Simulation summary

Task: estimate the r2SCAN result for Ce<sub>3</sub>N<sub>4</sub> (space group I-43d).
Answer: E<sub>f</sub> -1.50 eV per atom

Task: estimate the r2SCAN result for Ba<sub>2</sub>LaSbO<sub>6</sub> (space group C2/m).
Answer: E<sub>f</sub> -2.86 eV per atom

Task: estimate the r2SCAN result for AuScW<sub>2</sub>N<sub>4</sub> (space group R-3m).
Answer: E<sub>f</sub> -0.80 eV per atom

Task: estimate the BEEF-vdW, on RPBE's structures result for the (112) surface of TiCuSi (space group I4/mmm) (slab: large).
Answer: energy of adsorption E<sub>ad</sub> of hydrogen at the BEEF-vdW level -0.19 eV